K2AuCoO4 (Amm2), (010) surface, 11.1 Å film by HISS → ionization potential 5.48 eV
CdHgS₂ (I4̄2d, tetragonal), (110) surface, 4.1 Å film by DFT-r2SCAN → ionization potential 5.96 eV
MgVI₄, neutral I vacancy (Vac(I)) (next to 1 Mg and 2 V) in a sheet, 36-atom cell by DFT-HSE06 → ionization potential 4.47 eV
In₂SeS, neutral Se vacancy (V(Se)) in a sheet, 32-atom cell by HISS (remark: doubtful) → ionization potential 6.25 eV
NaGaAs (C2/m, monoclinic), (001) surface, 7.1 Å film by TASK → ionization potential 2.52 eV
NaSbS₂, slab cut parallel to the (001) plane, about 11 Å thick, with Tl for the outermost Na by DFT-r2SCAN → ionization potential 4.25 eV
IrP₂ (P2₁/c, monoclinic), (010) surface, 11.6 Å film by DFT-r2SCAN → ionization potential 5.28 eV
Ga₃As₂Sb (P31m, trigonal), (101̄0) surface, 12.3 Å film by TASK → ionization potential 4.98 eV